Within r2SCAN+rVV10//rev-vdW-DF2, the reaction HI* → H* + I* on Mo(110) precovered with 1.1 PhMe per nm² (lateral cell area: 1.75 nm²) (remark: the same calculation in rev-vdW-DF2 missed its lab check on clean surfaces' barriers; any barrier to entering the layer is left out) is found to have an energy of the transition state relative to the gas-phase reactant of -0.90 eV.